Calculated properties

formula	system	functional	remark	energy change on moving the solute from a substitutional site in bulk Ir to the segregation site [eV]
Ru impurity at the Σ9 (114)[1-10] symmetric tilt grain boundary in face-centered cubic Ir	solute swapped for an Ir atom 0.9 Å from the plane of the boundary, one per 1.25 nm² of boundary area	r²SCAN	this method missed its lab check	0.02